An N atom (bonded to H, C and N, and to Ru of the surface) of intact adsorbed benzotriazole on adsorbate-free Ru(0001) (adsorbed at a surface density of 0.99 × 10¹⁴ per cm²) was studied in r²SCAN on r²SCAN+rVV10 geometries, where its N Bader charge (ground state) equals -0.86 e, its Bader charge on N in the core-hole state, including the charge of the hole equals -0.97 e and its ΔN_Bader of the adsorbate (core-hole state minus ground state, overestimates charge transfer) equals 0.81.
Within LDA, Mg and Hf co-doped wurtzite AlN (8.33% and 8.33% of cation sites, respectively) (cell and ions relaxed to zero stress, one Al40Mg4Hf4N48 SQS cell, single ferroelectric domain) (remark: the same calculation in r2SCAN+rVV10 missed its lab check) is found to have a piezoelectric coefficient d33 of 10.6 pm/V, a piezoelectric coefficient d31 of -4.1 pm/V, a piezoelectric coefficient d15 of -3.3 pm/V and a d33,f with in-plane substrate clamping, along c of 7.14 pm/V.
The reaction [C5H7O2]* + Hf(NO3)4 → NO3* + [C5H7O2]Hf(NO3)3 at a full inhibitor layer of acetylacetone (enol) (bound by Hacac + NH2* → C5H7O2* + NH3; 3.4 per nm²) on amorphous Si3N4 with 4.3 NH2 and 4.3 NH per 100 Å² of surface (lateral cell area 1.16 nm², under 10 Pa of gas) was studied in transition-state theory on r²SCAN+rVV10 (remark: not checked against measurements; a higher saddle may lie on the way; from a constrained structure, not a true saddle; its edge-sharing tetrahedra may be unusually reactive; one patch of a glass that a learned potential made; the slab has a lower form; with estimated vibrations), where its Arrhenius activation energy at 250 °C, relative to the adsorbed state equals 4.38 eV, its log10 of the prefactor of the reaction from the adsorbed state in s⁻¹ at 250 °C equals 13.1, its log10[k(250 °C)/s⁻¹] for the adsorbed precursor state reacting equals -29.1, its lg(k_rev/s⁻¹), T = 250 °C equals -19.8 and its lg of the reactive collision probability at the surface at 250 °C equals -34.4.
the aqueous cleavage of the Si-Ge bond of SiH(SiH3)2-GeH3 (a cluster model of SiGe) by HF (3 further explicit waters, etchant at 1 mol/L, associative path) was studied in PBE0-D3(BJ)/SMD//B3LYP-D4 (remark: this method missed its lab check), where its G(reactant complex) − G(separated reactants) at 25 °C equals 29.8 kJ mol⁻¹, its ΔG(INT1, adduct) at 25 °C relative to separated reactants equals 80.5 kJ mol⁻¹, its free energy of intermediate 2, with the bond cleaved and a new group on the centre, relative to the isolated reactants at 25 °C equals 110.2 kJ mol⁻¹ and its free energy of the product complex with respect to the isolated reactants at 25 °C equals -0.2 kJ mol⁻¹.
The reaction O-H* + Hf(OtBu)4 → O-Hf(OtBu)3* + tBuOH (Hf(OtBu)4 = tetrakis(tert-butoxo)hafnium) at a full inhibitor layer of acetic acid (bound by AcOH + OH* → C2H3O2* + H2O; 6.7 per nm²), less one molecule per cell, on amorphous HfO2 with 6.7 OH/nm² (lateral cell area 1.19 nm², under 10 Pa of gas) was studied in transition-state theory on r²SCAN+rVV10 (remark: not checked against measurements; a higher saddle may lie on the way; a surface atom is drawn up, over an unknown barrier; an unconfirmed saddle; crowded by its periodic images; one patch of a glass that a learned potential made; with estimated vibrations), where its log10 of the net rate per site in s⁻¹ at 150 °C, for this reaction in the absence of competing ones equals -7.0, its log10 of the net rate per site in s⁻¹ at 250 °C, for this reaction in the absence of competing ones equals -6.7 and its log10 of the net rate per site in s⁻¹ at 350 °C, for this reaction in the absence of competing ones equals -6.5.
A Zn atom (bonded to 4 O at 1.92 to 1.98 Å) in In-Ga-Zn oxide (amorphous, 2:1:3 metal atomic ratio) (quenched sample no. 1, free of defects) was studied in r²SCAN (remark: such values missed their lab check; a learned potential made the glass), where its electric quadrupole interaction constant C_Q(⁶⁷Zn) equals 11.6 MHz and its η (EFG) equals 0.22.
The reaction Al-O + H2O → Al-OH + H-O of one molecule with one Al-O bond in non-crystalline Zr2Al2O7 (at a representative 1.82 Å Al–O bond, with the attacked Al coordinated by 5 O, and the leaving O by 1 Al and 2 Zr at 108° and 136° to that bond) was studied in PBE0-D3(BJ) on r²SCAN+rVV10 geometries (remark: the same calculation in r2SCAN+rVV10 missed its lab check on reaction energies; a learned potential made the glass; other bonds change too; the search is unsure in glasses with a metal; the attacked bond doesn't fully break), where its energy of reaction from the separated gas molecule and glass, negative when energetically favored equals 0.54 eV.
An O atom (bonded to 1 In, 1 Ga and 1 Zn; 1.68 Å from the defect) at interstitial H (charge +1; as a hydroxyl; nearest metals In at 2.5 Å, In at 2.5 Å, Zn at 2.6 Å, In at 2.7 Å and In at 2.7 Å) in amorphous InGaZnO4 of low density (4.75 g/cm³) was studied in r²SCAN (remark: not checked against measurements; a learned potential made the glass; without the cell's charged background, about 0.2 eV higher per unit of positive charge; with the core hole its sign may differ), where its O 1s binding energy shift in the initial-state approximation, relative to the O mean in the pristine film equals 0.38 eV and its O 1s binding energy shift in the initial-state approximation, relative to the same atom without the defect equals 0.62 eV.
Within HSE06-D3(BJ)//r²SCAN+rVV10, the reaction [C5H7O2]* + Mo(NMe2)4 → NMe2* + [C5H7O2]Mo(NMe2)3* (Mo(NMe2)4 = tetrakis(dimethylamido)molybdenum) at a full inhibitor layer of acetylacetone (enol) (bound by Hacac + OH* → C5H7O2* + H2O; 3.6 per nm²), less one molecule per cell, on amorphous Al2O3 with 7.2 OH/nm² (1.11 nm² supercell) (remark: not checked against measurements; a higher saddle may lie on the way; an unconfirmed saddle; one patch of a glass that a learned potential made; the slab has a lower form) is found to have a transition-state energy relative to the separated reactants of 2.06 eV and an activation barrier relative to the adsorbed state of 2.85 eV.
Within DD-PBE0 on HSE06 geometries, Ti on Si's site next to a vacancy of Si in 4H-SiC (P63mc) (4H polytype, charge -2, spin 1, on the hexagonal site of Si and the quasi-cubic site of Si, about Cs symmetry, nucleus: Ti with 4 C at 1.85 to 2.10 Å, part of the defect, 4.4 Å from the atom with the most spin) (remark: transition-metal guests' couplings missed their lab check) is found to have an isotropic HFCC of titanium-47 of 0.14 MHz and an anisotropic HFCC b(⁴⁷Ti) in A∥ = A_iso + 2b of 0.08 MHz.
Within B2GP-PLYP-D3(BJ)//ωB97X-D3(BJ), gaseous AsS2 (name: arsenic disulfide) (remark: not checked against measurements) is found to have a vertical ionisation energy (VIE) of 9.42 eV, an adiabatic ionisation potential (AIP) for forming the rearranged cation of 7.93 eV, an electron affinity at the fixed neutral geometry of 2.86 eV, an EA (adiabatic) of 3.24 eV and a vertical detachment energy (VDE) of the anion of 3.46 eV.
Within CCSD(T)//ωB97X-D3(BJ), H⁺ fragment ion production via e⁻ + WHCl3 → WCl3 + H⁺ + 2e⁻ in the gas phase (remark: not checked against measurements) is found to have an E_th (thermochemical, 0 K) of 16.40 eV.
the reaction SiHCl3* → SiHCl2* + Cl* on Si-terminated IrSi(011) (axes b < a < c) was studied in harmonic transition-state theory on RPBE//rev-vdW-DF2 (remark: the path may rise further; only an estimate, as no saddle converged; the reactant is unbound in this method, so this means little), where its lg(k_fwd/s⁻¹) at 200 °C equals 10.3, its lg(k_fwd/s⁻¹) at 300 °C equals 10.6 and its lg(k_fwd/s⁻¹) at 400 °C equals 10.8.
the gas-phase dissociative ionization e⁻ + Zn(EtCp) → Zn + EtCp⁺ + 2 e⁻ was studied in PBE0-D3(BJ)//ωB97X-D3(BJ) (remark: not checked against measurements; a ground state's spin is unsure), where its E_th (thermochemical, 0 K) equals 8.42 eV.
Within HSE, the point defect Mg_{Zr} in m-ZrO2 (most stable geometry for each charge state) (remark: not checked against measurements) is found to have a charge-state -2 relaxation volume, Fermi level pinned to the valence band edge of 0.5 Å^3, a relaxation volume for q = -2, E_F at the CBM of 1.7 Å^3, a gradient of formation energy against tensile biaxial strain, (001) plane, charge -2, p-type limit (E_F at VBM) of -75 meV/% and a strain derivative of the defect formation energy under uniaxial tension along [100], charge state -2, Fermi level at the VBM of -74 meV/%.
Within r²SCAN+rVV10, a 4-layer stack of InSe in AbbA BccB CbbC BccB stacking (sites labeled bottom to top, uppercase for anions and lowercase for cations) (remark: not checked against measurements) is found to have a binding energy per pair of adjacent layers of 14.84 meV/Å², an electrostatic potential difference (vacuum above minus vacuum below) of -1.3 mV and an out-of-plane 2D polarization (positive upward) of -0.012 pC/m.
Within HSE06 on r²SCAN geometries, a Ga atom (neighbours O at 1.81, 1.85 and 1.87 Å; H at 1.84 Å; nearest metal Zn at 2.83 Å; 1.79 Å from the defect) at an O vacancy holding one H (charge 0; as H on metal; the missing O was bonded to 2 Ga and 1 Zn; nearest metals Ga at 1.8 Å, Ga at 1.9 Å, Zn at 2.6 Å, Ga at 3.5 Å and Zn at 3.6 Å) in In-Ga-Zn oxide (amorphous, 1:3:2 metal atomic ratio) (remark: a learned potential made the glass; this form is never the stable one in HSE06) is found to have a l = 0 component of the spin population in the atom's PAW augmentation sphere of 0.047 electrons, a p-electron spin moment of the atom within its PAW sphere of 0.050 electrons and a d component of the site-projected spin magnetisation (PAW sphere) of 0.011 electrons.
The reaction Si-N + HBr → Si-Br + H-N of one molecule with one Si-N bond in hydrogenated amorphous silicon carbon nitride (SiCN:H) with 39 at.% H (model composition Si36N22C28H54) (one representative scissile bond of 1.77 Å making angles of 113° and 119° at N, first shells: 1 N and 3 C around the attacked Si, 3 Si around the leaving N) was studied in rev-vdW-DF2 on r²SCAN+rVV10 geometries (remark: barely checked against measurements; the glass is a bond-switching model; probably about 0.2 eV too low, to judge by coupled cluster on molecules; the highest of 2 saddles), where its transition-state energy relative to the gas-phase molecule and pristine glass equals 0.89 eV.
Within ωB97M-V/SMD//B3LYP-D4, the first transition state in the aqueous oxidation of the In-As bond of In(OH)2(H2O)-AsH2 (a cluster model of InAs) by HO2⁻ (3 further explicit waters, etchant at 1 mol/L, multistep oxidation; at this point: As-O forms and O-O breaks) (remark: probably too high, as this functional overestimates saddles with a long O-O bond) is found to have a WBI(In–As_leaving) of 0.80, an IAO net charge q(In) of the central atom of 1.33 e and a partial charge on the leaving arsenic from intrinsic atomic orbital analysis of -0.02 e.
Cl at the Mo Σ3 (112) symmetric tilt GB with [1-10] tilt axis (bcc) (most favorable segregation site, 1 solute per 0.73 nm²) was studied in r²SCAN, where its smallest Cl-Mo spacing around the Cl solute equals 2.42 Å, its Q_Bader(Cl solute) equals -0.80 e and its Voronoi cell volume of the Cl solute equals 16.1 Å^3.
Within r²SCAN+rVV10//rev-vdW-DF2, TiHCl3(a) → TiCl3(a) + H(a) on the Al-terminated (110) face of Al3Ti (remark: this method puts whole depositions too far uphill; may include the slab's own magnetism) is found to have an energy change of the surface reaction, each species adsorbed on its own of 0.30 eV.
Within r²SCAN+rVV10, a free-standing (011) slab of monoclinic (P21/c) Hf0.5Zr0.5O2 with 8 cation layers (interleaved Hf and Zr planes, top and bottom surfaces each with 4 H2O adsorbed per 38 Å² cell) (remark: not checked against measurements; some molecules are loosely bound and turn easily; sensitive to the arrangement of H) is found to have a layer-averaged cation Bader charge (cation layer 1, numbered from the side with the higher vacuum level) of 2.69 e, a layer-averaged cation Bader charge (cation layer 2, numbered from the side with the higher vacuum level) of 2.67 e, a layer-averaged cation Bader charge (cation layer 3, numbered from the side with the higher vacuum level) of 2.66 e, a layer-averaged cation Bader charge (cation layer 4, numbered from the side with the higher vacuum level) of 2.66 e, a layer-averaged cation Bader charge (cation layer 5, numbered from the side with the higher vacuum level) of 2.66 e and a layer-averaged cation Bader charge (cation layer 6, numbered from the side with the higher vacuum level) of 2.66 e.
Within rev-vdW-DF2//r²SCAN+rVV10, the reaction O(surface) + 2 HF(g) → 2 F(surface) + H2O(g) on rearranged clean β-Ga2O3(010) following O → 2 F substitution at 0.7 sites/nm² (1.37 nm² surface cell) (remark: not checked against measurements; a rebuilt layer, which a real surface needn't reach) is found to have a mean reaction energy between zero coverage and this coverage of -2.02 eV.
Within vdW-DF2, AlCl3 adsorbed on bare RuAl(110) (coverage 1.00 per nm², intact) (remark: at best metastable, as a reacted form is lower in r2SCAN+rVV10) is found to have a closest bonding distance of adsorbate Al to surface Ru of 2.72 Å.